DFT results

1. rhombohedral KSmO$_{2}$ [R$\bar{3}$m]: AMSET (on r2SCAN's bands) mobility of electrons in the cell 29.1 cm²/(V s), mobility of holes in the cell 4.6 cm²/(V s)
2. tetragonal BeZnSi$_{2}$P$_{4}$ [I$\bar{4}$]: r2SCAN+rVV10 volume 18 Å³/atom
3. cubic LiLa$_{12}$Co$_{6}$ [Im$\bar{3}$]: r2SCAN+DMFT at 600 K with a fixed double counting, paramagnetic paramagnet's gap by DMFT 0.0 eV, mass enhancement by DMFT 1.11, electronic heat capacity coefficient γ by DMFT, per formula unit 58.8 mJ/(mol K²), largest instantaneous local moment along one axis by DMFT 1.40 μB, paramagnet's largest lasting local moment along one axis by DMFT 0.13 μB
4. NaAgAl2Se4 [I-4]: G0W0 from HSE06 least direct gap by G0W0 from HSE06 3.66 eV, excess of the least direct gap over the band gap by G0W0 from HSE06 0.13 eV
5. orthorhombic Rh$_{2}$CuZn$_{3}$ [Cmmm]: r²SCAN net moment 0.0 μB/atom
6. rhombohedral barium hypomanganate (Ba$_{3}$Mn$_{2}$O$_{8}$) [R$\bar{3}$m]: HSE06 net moment 0.0 μB/atom
7. PdTe5 [P2/m]: r²SCAN volume 30 Å³/atom
8. monoclinic SiPN$_{3}$ [P2$_{1}$]: r2SCAN+rVV10 (remark: without LO-TO splitting) top optical phonon 1329 cm-1
9. tetragonal Ba$_{4}$Nb$_{4}$O$_{11}$ [P4/mmm]: r2SCAN+DMFT at 600 K magnetic ions' share of the states at the poorer edge of the gap by DMFT, taken as 0 if there is no gap or a wide band sets it 0.00 %
10. monoclinic ScI$_{2}$Cl [C2/m]: r2SCAN+rVV10 net moment 0.0 μB/atom
11. orthorhombic Hf$_{2}$CoCuGe$_{2}$ [Pmc2$_{1}$], non-spin-polarized: r²SCAN energy of formation -0.6 eV/atom
12. hexagonal Ca$_{5}$Sb$_{3}$ [P6$_{3}$/mcm]: r2SCAN+rVV10 bulk modulus 41 GPa
13. tetragonal Rb$_{3}$ZnH$_{5}$ [I4/mcm]: r²SCAN mean energy to give off all its H2 1.08 eV per molecule, mass that it can give off as H2 1.54 %
14. orthorhombic Sr$_{4}$FeIrO$_{8}$ [Cmmm]: HSE06 calculated band gap 0.9 eV
15. tetragonal SrMo$_{2}$O$_{4}$ [I4$_{1}$/amd], u: 4.2, double counting: following, bands: r2scan, kelvin: 600: r2SCAN+DMFT at 600 K with U = 4.2 eV magnetic ions' share of the states at the poorer edge of the gap by DMFT, taken as 0 if there is no gap or a wide band sets it 80 %
16. ReAlGe [P4/nmm]: evGW0 from r2SCAN least direct gap by evGW0 1.09 eV
17. orthorhombic ordered Mg$_{0.5}$Zn$_{0.5}$S [Pna2$_{1}$]: r²SCAN density 3.02 g/cm³, energy above competing phases 23 meV/atom, cohesive energy 3.58 eV/atom
18. tetragonal SrAg$_{3}$Si [P4/nmm]: r²SCAN net moment 0.0 μB/atom
19. MgMo2O4 [Fd-3m], start: r²SCAN: G0W0 from r2SCAN band gap by G0W0 from r2SCAN 2.29 eV, least direct gap within one spin by G0W0 from r2SCAN 2.29 eV, splitting of the conduction edge between the spins by G0W0 from r2SCAN 0.00 eV, splitting of the valence edge between the spins by G0W0 from r2SCAN 0.00 eV
20. rhombohedral Pd$_{6}$Te [R$\bar{3}$m]: derived from r2SCAN and from the RPA on formation and cohesion (on r2SCAN's orbitals) excess of the RPA's formation energy over the functional's -0.025 eV per atom
21. MgIn2C2 [P-3m1]: the Wannier-Mott model (on r2SCAN's masses and permittivity) (remark: by the Wannier-Mott model) calculated binding energy of the exciton that the optical gap counts 0.00 eV
22. orthorhombic BaMg$_{2}$S$_{3}$ [Cmcm]: r²SCAN volume 26 Å³/atom
23. cubic Gd$_{4}$CoCd [F$\bar{4}$3m], (111) face: r²SCAN surface energy 1.0 J/m2
24. hexagonal Sc$_{4}$GeN$_{3}$ [P6$_{3}$/mmc], (10$\bar{1}$2) face: r2SCAN+rVV10 work function 3.1 eV